DFT results

| Formula | Symmetry | Case | Functional | Remark | Highest-frequency Γ mode without LO–TO splitting [1/cm] |
|---|---|---|---|---|---|
| AuRu2Y3 | P4/mmm, no. 123 | +3% strain along [100], no Poisson relaxation | r²SCAN | without LO-TO splitting | 207 |
| β-barium hexafluorozirconate | - | (001) in-plane biaxial strain of +1.5% | r²SCAN | without LO-TO splitting | 552 |
| NaSbOCl4 | C2/m, no. 12 | - | HSE06+D3(BJ) | without LO-TO splitting | 828 |
| gold diantimonide | Pnnm, no. 58 | - | GGA-PBEsol | without LO-TO splitting | 165 |